First-principles data

Zn5SeTe4 (space group Imm2) (+1.5% biaxial strain in the (001) plane) was studied in DFT-r2SCAN, where its a-axis length equals 4.328 Å, its b lattice parameter equals 21.64 Å, its c-axis lattice parameter equals 5.908 Å, its mass per unit volume equals 5.501 g/cm3, its mean nearest-neighbour distance equals 2.583 Å and its shortest Zn–neighbor distance in the first coordination shell equals 2.479 Å.
Within MACE-MPA-0+D3(BJ) (machine-learned potential), LaYS3 (space group P3m1, trigonal) (uniaxial strain ∥ [11-20]: +0.5%) is found to have an E(ε) − E(0) of 0.048 meV per atom and a σ (uniaxial, tension positive) of 0.125 GPa.
Within DFT-r2SCAN, WTiRu2O8 (space group P2/m) (-1.5% uniaxial strain along [001]) is found to have an a-axis length of 4.796 Å, a b lattice parameter of 2.870 Å, a c-axis lattice parameter of 9.345 Å, a mass per unit volume of 7.253 g/cm3, a mean nearest-neighbour distance of 1.945 Å and a shortest Ti–neighbor distance in the first coordination shell of 1.928 Å.
CrCS (space group Pmn21) (-1.5% uniaxial strain along [001]) was studied in DFT-PBEsol, where its distance from sulfur to the furthest atom in its first coordination sphere equals 1.711 Å and its average strain perpendicular to the loading direction equals 0.594 %.
GeSi11 (space group P-4m2, tetragonal) was studied in DFT-PBE, where its a-axis length equals 3.883 Å, its c-axis lattice parameter equals 16.45 Å, its mass per unit volume equals 2.554 g/cm3, its mean nearest-neighbour distance equals 2.373 Å, its shortest Si–neighbor distance in the first coordination shell equals 2.368 Å and its distance from silicon to the furthest atom in its first coordination sphere equals 2.406 Å.
HfMoCN (space group R3m, rhombohedral) was studied in MACE-MPA-0 (machine-learned potential), where its C44 equals 130.9 GPa, its isotropic Poisson ratio (VRH) equals 0.296, its longitudinal sound velocity vl (polycrystalline) equals 5.906 km/s, its aggregate shear-wave velocity VS equals 3.177 km/s and its θD^el equals 474.5 K.
Within DFT-PBE, InGa5N6 (space group Cm, monoclinic) is found to have an electron effective mass m* of 0.12 m0.
MoW4 (space group C2/m, monoclinic) was studied in MS2, where its N(E) within ~0.2 eV of EF equals 0.468 states/eV per atom.